According to r²SCAN+U, Mn2(SO4)3 (P21/c) has a magnetisation of 0.45 T.
According to DFT-r2SCAN, HPu3Sn (Pm-3m) has a magnetisation of 1.93 T and a spin polarisation at Fermi level of 93 %.
According to r²SCAN+rVV10, C8H12CuN4O6V2 (P21/c) has a magnetisation of 0.036 T.
At the DFT-r2SCAN level, Au4HfMn (C2/m) shows a magnetisation of 0.49 T and a spin polarisation at Fermi level of 23 %.